Task: estimate the DFT-PBEsol result for CsLiI2 (P4/nmm, no. 129) (+3% strain along the [001] axis, no transverse cell relaxation) (remark: without LO-TO splitting).
Answer: highest phonon wavenumber at q = 0 (without LO–TO splitting) 313 cm^-1

Q: What does rMGGAC give for MgHg2STe2 (P3m1, no. 156)?
A: The calculated minimum direct energy gap is 1.013 eV.

Q: What does DFT-r2SCAN give for InGa3P2Sb2 (Pm, no. 6)?
A: The lowest optical phonon frequency at Γ (imaginary shown as negative) is 24.10 cm^-1.

Task: estimate the DFT-r2SCAN result for Mg2GeSiP4 (I-4, no. 82) (with the lattice vectors of Mg2SnSiP4).
Answer: lowest optical phonon frequency at Γ (imaginary shown as negative) 131.2 cm^-1

Q: What does DFT-r2SCAN give for Pb2SnSe2Te (P-3m1, no. 164) (biaxial ε∥ = +3%, (10-10) plane)?
A: The elastic strain energy is 13.12 meV/atom and the ⟨σ∥⟩ (tension positive) is 2.236 GPa.

Task: estimate the DFT-r2SCAN result for K2BaW2O8 (R-3m).
Answer: conduction-band effective mass 0.50 m₀

Task: estimate the DFT-r2SCAN result for AgAlCl3Br (P1, no. 1).
Answer: lowest optical phonon frequency at Γ (imaginary shown as negative) 26.55 cm^-1, ε∞ (isotropic average) 2.739 and long-wavelength index of refraction (isotropic average) 1.655

Task: estimate the DFT-r2SCAN result for In2GaAl2As5 (I-4m2).
Answer: K0 68 GPa

Q: What does DFT-PBEsol give for MgTaZn2 (Fm-3m, no. 225)?
A: The lowest optical phonon frequency at Γ (imaginary shown as negative) is 150.2 cm^-1, the electron-phonon interaction constant lambda is 0.627 and the electronic mean free path ℓ at 300 K is 2.784 nm.

Task: estimate the DFT-r2SCAN result for Y3NiCu2Al3 (P-62m, no. 189).
Answer: formation energy -0.54 eV per atom

Task: estimate the DFT-HSE06 result for Ba2TiSnO6 (Fm-3m, no. 225).
Answer: cell volume per atom 13.3 A^3/atom

Q: What does DFT-HSE06 give for BiPO4 (I41/a, no. 88) (with the lattice vectors of BiVO4)?
A: The calculated minimum direct energy gap is 4.599 eV.

Task: estimate the DFT-PBEsol result for TiPtPdZn (I-4m2, no. 119).
Answer: cell volume per atom 14.3 A^3/atom

Task: estimate the vdW-DF2 result for Cd3PbSeTe3 (R3m, no. 160).
Answer: hole conductivity effective mass (directional harmonic mean) 0.589 m₀

Q: What does r2SCAN+SOC give for HfTaGaC (P-3m1, no. 164) (biaxial ε∥ = -1%, (11-20) plane)?
A: The cell volume per atom is 14.9 A^3/atom.

Task: estimate the GW (G₀W₀@r2SCAN) result for Al2PSb (R3m, no. 160) (pressurized to 4 GPa).
Answer: calculated band gap 0.80 eV

Q: What does N12-SX give for SnPtS2TeSe (C2/m, no. 12) (+2.4% strain along the [010] axis, no transverse cell relaxation)?
A: The calculated minimum direct energy gap is 1.194 eV.

Task: estimate the optB88-vdW result for Sc2S3 (P21/m, no. 11) (remark: doubtful: it includes the strain energy of another functional's geometry).
Answer: formation energy -2.14 eV per atom
When Sc2S3 (Fddd) is measured, the formation enthalpy is -1171.5 kJ/mol, or -2.4284 eV/atom (298 K).

Task: estimate the DFT-HSE06 result for NaAgYInI6 (R3, no. 146) (+2% biaxial strain in (0001), no Poisson relaxation).
Answer: calculated minimum direct energy gap 3.442 eV, elastic strain energy 3.365 meV/atom and ⟨σ∥⟩ (tension positive) 0.638 GPa

Task: estimate the DFT-r2SCAN result for Ga4AlPAs4 (R3m, no. 160) (biaxial ε∥ = -2.25%, (0001) plane) (remark: without LO-TO splitting).
Answer: highest phonon wavenumber at q = 0 (without LO–TO splitting) 444 cm^-1

Q: What does AM05 give for NiCu2Al (F-43m, no. 216) (with the lattice vectors of PtCu2Al)?
A: The calculated band gap is 0.00 eV.

Task: estimate the AK13 result for InAlAsSb (Pmm2, no. 25) (-3.6% biaxial strain in (100), no Poisson relaxation).
Answer: calculated band gap 1.45 eV

Q: What does DFT-HSE06 give for Ge-III (biaxial ε∥ = +1.5%, (001) plane)?
A: The calculated minimum direct energy gap is 0.792 eV, the elastic strain energy is 4.944 meV/atom and the ⟨σ∥⟩ (tension positive) is 2.473 GPa.

Q: What does DFT (LDA) give for K4SeTe (P4/mmm, no. 123)?
A: The cell volume per atom is 38.0 A^3/atom.